Computed values

Task: estimate the MEAM (force field) result for the Pd(110) surface (space group No. 225) (9.6 Å film).
Answer: E_surf 1.7 J/m2
When Pd (fcc, Fm-3m) is measured, the mean surface energy is 2.1 J/m².

Q: What does MACE-MPA-0+D3(BJ) (machine-learned potential) give for the tetragonal double perovskite Sr2GaSbO6(100) surface (5.5 Å film)?
A: The E_surf is 1.2 J/m2.

Q: What does PBEsol give for the SnSb(100) surface (space group No. 119) (8.9 Å film)?
A: The E_surf is 0.4 J/m2.

Task: estimate the MEAM (force field) result for the NiFe(11-20) surface (space group No. 187) (3.7 Å film).
Answer: E_surf 2.2 J/m2

Task: estimate the WC result for the Na2AgSn(10-10) surface (space group No. 194) (4.2 Å film) (remark: doubtful: it includes the strain energy of another functional's geometry).
Answer: E_surf 0.6 J/m2

Q: What does revPBE give for the Ni2GeSi(010) surface (space group No. 26) (5.6 Å film) (remark: doubtful: it includes the strain energy of another functional's geometry)?
A: The E_surf is 1.9 J/m2.

Task: estimate the PET-OMat-S+D3(BJ) (machine-learned potential) result for the beta-TaNO(001) surface (7.6 Å film).
Answer: E_surf 2.2 J/m2

Q: What does PBE give for the Ga3Sb2P(010) surface (space group No. 44) (18.7 Å film) (remark: doubtful: it includes the strain energy of another functional's geometry)?
A: The E_surf is 0.5 J/m2.

Task: estimate the PET-MAD-S 1.6 (machine-learned potential) result for the In3AlGaN2Sb3(010) surface (space group No. 8) (4.0 Å film).
Answer: E_surf 0.3 J/m2

Q: What does PET-OMat-S (machine-learned potential) give for the TiSi(010) surface (space group No. 65) (8.3 Å film)?
A: The E_surf is 1.0 J/m2.

Q: What does PBE give for the (11-20) surface of CdHgZnSe3 (space group P3m1) (6.3 Å film) (remark: doubtful: it includes the strain energy of another functional's geometry)?
A: The E_surf is 0.2 J/m2.

Q: What does MACE-MPA-0 (machine-learned potential) give for the (11-20) surface of PtSeTe (space group P3m1) (3.9 Å film)?
A: The E_surf is 0.4 J/m2.

Q: What does r2SCAN give for the ε-CoSi(001) surface (6.6 Å film) (remark: doubtful: it includes the strain energy of another functional's geometry)?
A: The E_surf is 2.1 J/m2.

Q: What does r2SCAN give for the eta-TiNi3(0001) surface (space group No. 194) (6.2 Å film) (remark: doubtful: it includes the strain energy of another functional's geometry)?
A: The E_surf is 2.4 J/m2.

Q: What does PBEsol give for the (110) surface of rock-salt ZnO (space group Fm-3m) (12.1 Å film)?
A: The E_surf is 1.6 J/m2.

Q: What does PET-MAD-S 1.6 (machine-learned potential) give for the Ga2AlP2Sb(11-20) surface (space group No. 156) (6.1 Å film)?
A: The E_surf is 0.7 J/m2.